Calculated properties

We ran MACE-MPA-0 (machine-learned potential) on CuAu-I ordered InGaAs2 in P-4m2, tetragonal and found that its bulk modulus is 56 GPa. We ran PBEsol on K3BrI2 in P4/mmm, tetragonal and found that its bulk modulus is 16 GPa. When Ga2AlAs2P in I-4m2, tetragonal is calculated with PBE+D3, the bulk modulus is 71 GPa. We ran r2SCAN on rock-salt AgBr (starting from the P21/m structure) and found that its bulk modulus is 45 GPa. Experiment gives it a bulk modulus of 40.6 GPa.